Q: What does HISS give for the (010) surface of Ti4CoAl3 in Cm (7.5 Å film)?
A: The calculated band gap is 0.0 eV.

Task: estimate the HSE06 result for the (001) face of scandium cobalt tin germanide (ScCo4Sn2Ge4) in I-42m (8.3-Å-thick slab).
Answer: calculated band gap 0.0 eV

Task: estimate the HSE06 result for the (100) surface of ZrMoGe in Pnma (10.5 Å film).
Answer: calculated band gap 0.0 eV

Q: What does HSE06 give for the (001) surface of HfPd8Al2 in Immm (18.2 Å film)?
A: The calculated band gap is 0.0 eV.

Q: What does HISS+SOC give for Sc4Pt2CuCd in C2/m?
A: The calculated band gap is 0.0 eV.

Q: What does HSE06 give for the (110) surface of Ta3MoN4 in P2/m (12.5 Å film)?
A: The calculated band gap is 0.0 eV.

Q: What does PBEsol give for WGe2 in Pnma?
A: The calculated band gap is 0.0 eV.

Task: estimate the HSE06 result for the (110) surface of HfZr2C3 in I4/mmm (9.3 Å film).
Answer: calculated band gap 0.0 eV

Q: What does WC give for a film, in (110) orientation, of titanium rhodium arsenide (TiRhAs) (ca. 8 Å thick, in the ordered crystal's own setting, outermost As sites occupied by Bi)?
A: The calculated band gap is 0.0 eV.

Q: What does r²SCAN+D3(BJ) give for ordered Na0.5Li0.5N3 in P2/m?
A: The calculated band gap is 4.3 eV.

Task: estimate the PBEsol result for Ga4AlAs5 in Imm2.
Answer: calculated band gap 0.7 eV
In the lab, Al0.2Ga0.8As (alloy, F-43m) shows a band gap of 1.7 eV (film, host layers of quantum well solar cell).

Q: What does r²SCAN+SOC give for the (100) face of yttrium palladium telluride (Y5PdTe4) in I4/m (9.5-Å-thick slab)?
A: The calculated band gap is 0.0 eV.

Q: What does HISS give for the (001) face of Ir5Rh4 intermetallic in Immm (17.1-Å-thick slab)?
A: The calculated band gap is 0.0 eV.

Q: What does HSE06 give for the (100) face of Pd3Au3Cu2 intermetallic in Immm (3.9-Å-thick slab)?
A: The calculated band gap is 0.0 eV.

Task: estimate the r²SCAN+rVV10 result for La3Ag2Al7 in R-3m.
Answer: calculated band gap 0.0 eV

Task: estimate the MGGAC result for radium gold oxide (Ra2AuO3) in Immm.
Answer: calculated band gap 0.0 eV

Q: What does HSE06 give for bismuth molybdenum oxide (Bi2MoO6) in C2/m?
A: The calculated band gap is 2.5 eV.
When Bi2MoO6 (Pca21) is measured, the band gap is 2.7 eV (approximate value).

Task: estimate the HISS result for lithium oxide (LiO2) in Pa-3.
Answer: calculated band gap 0.0 eV

Task: estimate the r²SCAN+rVV10 result for the (110) surface of Ru2NiCu in P4/mmm (5.4 Å film).
Answer: calculated band gap 0.0 eV

Task: estimate the AM05 result for PbLi2GeS2Se2 in P2.
Answer: calculated band gap 1.7 eV

Task: estimate the HSE06 result for the (11-20) face of magnesium platinum palladium germanide (Mg4PtPdGe2) in P-6m2 (10.9-Å-thick slab).
Answer: calculated band gap 0.0 eV

Q: What does WC give for the (11-20) surface of Mg2Zn3S3Te2 in R3m (4.1 Å film)?
A: The calculated band gap is 3.4 eV.

Q: What does HSE06 give for the (10-10) surface of LaY2ScIn4 in R-3m (7.6 Å film)?
A: The calculated band gap is 0.0 eV.

Task: estimate the HSE12 result for the (100) surface of VBiO3 in Pnma (5.6 Å film).
Answer: calculated band gap 1.2 eV